Simulation summary

β-Si₃N₄(0001) slab capped with 6.0 NH₂/nm² and 6.0 NH/nm², etch step (*N)2(*NH)SiCl + HF(g) + H2O(g) → (*N)2SiClF···*NH2 + H2O(g) (HF adding across the Si-N back bond (to *NH), with H2O as the proton's relay), A_cell = 1.50 nm²
functional: rev-vdW-DF2//r2SCAN+rVV10
remark: not checked against measurements; other bonds change too
relative energy of the separated products (separated reactants = 0): -0.96 eV

amorphous GaZnO_x (Ga/Zn = 1/2), Zn atom (neighbours O at 1.90, 1.90, 1.98 and 2.28 Å; nearest metal Ga at 2.92 Å; 2.72 Å from the defect) at interstitial H (charge +1; as a hydroxyl; nearest metals Ga at 2.4 Å, Zn at 2.5 Å, Zn at 2.5 Å, Zn at 2.7 Å and Zn at 2.7 Å)
functional: r2SCAN ΔSCF
remark: not checked against measurements; a learned potential made the glass; includes a lasting rearrangement of the glass; without the cell's charged background, about 0.2 eV higher per unit of positive charge
Zn 2p core-level binding energy shift relative to the Zn average in the defect-free film: -0.17 eV

MoSSe (Se-Mo-S upward) sliding atop MoSSe (S-Mo-Se upward) from AbA BcB to AbA CaC stacking, compressed along the stacking direction at 8 GPa, stacking written bottom first, anions in caps
functional: rev-vdW-DF2
remark: the same calculation in r2SCAN+rVV10 missed its lab check; sensitive to the choice of valence shells
domain wall (DW) width (shear type, Frenkel-Kontorova estimate): 1.96 nm

boron nitride (space group P6₃/mmc), hexagonal layered structure, (101̄0) plane sheared in [1̄21̄0], with the other stresses fully relaxed
functional: HSE06 on r2SCAN+rVV10 geometries
remark: past the first instability in r2SCAN+rVV10; on a coarse k-mesh that may miss the band edges
band gap at r2SCAN+rVV10's highest stress: 2.77 eV

interstitial H in non-crystalline In-Ge oxide of metal ratio In:Ge = 5:1
functional: HSE06 (relaxed in HSE06)
remark: a learned potential made the glass; not checked against measurements; only 5 of 18 sites gave a value; in r2SCAN it would probably ionise first at some sites
site-to-site spread (SD) of the lowest single-jump barrier, metal-site H to OH, q = -1: 0.27 eV

wurtzite GaN with 8.33% Cr on the cation sublattice, fully relaxed, single Ga₄₄Cr₄N₄₈ SQS, single domain
functional: DFT (r2SCAN)
remark: not checked against measurements; the gap is narrow, which makes responses unsure
piezoelectric modulus e33: 0.78 C m⁻²
piezoelectric modulus e31: -0.37 C m⁻²
piezoelectric modulus e15: -0.21 C m⁻²
piezoelectric modulus e31,f of a laterally clamped film: -0.59 C m⁻²

zinc-blende aluminium arsenide (space group F4̄3m), O-for-As substitution (O_As), charge +1, C3v symmetry, local vibrational mode: the highest of 5, 2-fold degenerate
functional: DFT (r2SCAN)
remark: the structure may be metastable in r2SCAN
harmonic ¹⁶O → ¹⁸O isotope shift for the defect O atom: -17.9 cm-1

RhO(chd) adsorbed on Rh(100), chd: 1,3-cyclohexadiene
functional: rev-vdW-DF2
remark: this method missed its lab check
energy of formation from Rh(s), CH₄(g), H₂O(g) and H₂(g): 5.12 eV

single palladium adatom on a bare TaC(100) surface
functional: RPBE
remark: the same calculation in r2SCAN+rVV10 missed its lab check on barriers
Ed (hopping, easiest direction): 0.334 eV

pristine Si(001)(2×1), band of the scissor of GeH2 bonded to two Ge (mixed with the scissor of GeH2 bonded to Ge; one mode per cell) at the reacting site after the step Ge2H6(g) → Ge2H5* + H* (at neighbouring atoms of two dimers in one row (bare Si and bare Ge)), 2.4 nm² per periodic cell
functional: rev-vdW-DF2
remark: not checked against measurements; the product may have lower forms
absolute IR intensity A per cell (E-field perpendicular to the surface): 41 km/mol

molybdenum monophosphide (space group P6̄m2), vacancy-assisted Bi migration, substituting for Mo, as a complex with a vacant Mo site
functional: PBEsol on r2SCAN geometries
remark: not checked against measurements; a structure wasn't relaxed in its final electronic state; a saddle isn't fully relaxed; an upper bound; activation energies built on it missed their lab check
in-plane migration barrier, (001) plane: 4.13 eV
highest transition-state energy among the impurity hops, referenced to the ground-state impurity–vacancy complex: 1.38 eV

elementary step CH₃CH₂I* ⟶ CH₃CHI* + H* on an Ir(111) surface precovered with hexafluoroacetylacetonate at 1.9 nm⁻², 1.61 nm² cell, hfac: hexafluoroacetylacetonate
functional: r2SCAN+rVV10//rev-vdW-DF2
remark: the same calculation in rev-vdW-DF2 missed its lab check on clean surfaces' barriers
activation energy (Ea) relative to the adsorbed reactant state: 0.71 eV
reverse activation energy relative to the separately adsorbed products: 0.69 eV

wurtzite GaN (space group P63mc), Mn on Ga's site next to Sn on Ga's site, net spin 4 μB at charge +1 and 5 μB at charge 0
functional: DD-r2SCAN + one-dimensional multiphonon theory with HSE06 coupling
remark: from an extrapolated curve; such values missed their lab check badly, and real capture can be far faster
direct NMP hole capture cross section, 300 K, charge state 0: 1.4e-17 cm²

near-interfacial V_O in model 2 of an amorphous HfO₂/SiO₂ bilayer, both layers amorphous, 1.0 Å into the amorphous HfO2 from interface 1, total charge +2, reaction: H in the O vacancy + H on a nearby anion → the vacancy + H2
functional: HISS + transition-state theory with a kT/h prefactor
remark: one path at one site in one model; not checked against measurements
log10 of the ZPE-corrected reverse rate constant in s⁻¹ at 125 °C: 10.8
log10 of the ZPE-corrected reverse rate constant in s⁻¹ at 400 °C: 11.9

hydroxylated hexagonal La₂O₃(0001) (10.0 OH/nm²), C atom (in C6H6N; bonded to H and 2 C; one of 5 alike) of the adsorbed product of the step OH* + aniline → NHPh* + H2O, θ = 0.83 nm⁻²
functional: PBEsol ΔSCF on r2SCAN+rVV10 geometries
remark: its lab check passed, but had no case like this; one of several forms of this termination; the surface is metastable, as it has a lower form; the product may have lower forms; a little less sure, as it converged slowly
C 1s core-level binding energy (CLBE, from the surface's pre-adsorption vacuum level, aligned to one measured peak): 287.98 eV

BiSbTe₃ (space group P2/m), Si-for-Te substitution (Si_Te), ordered alloy, 2n site, 1 Sb + 2 Bi nearest neighbours at a mean 3.04 Å
functional: r2SCAN+rVV10 with HSE06 band edges
remark: a further charge may be stable; this method missed its lab check
most positive stable charge state: 0.00 e
lowest stable charge state q: -2 e